a-Al2O3 (7.2 OH/nm²), inhibitor layer of acetic acid (bound by AcOH + OH* → C2H3O2* + H2O), 1.11 nm² cell, 0.9 molecules per nm² by r²SCAN+rVV10 (remark: one patch of a glass that a learned potential made; the slab has a lower form) → mean surface-adsorbate O-Al bond length 1.99 Å, mean qB of the largest adsorbed fragment of each molecule -0.90 e, inhibitor-induced change in the dipole moment of the cell, relative to the uninhibited surface, positive if its positive end points away from the surface 0.40 e Å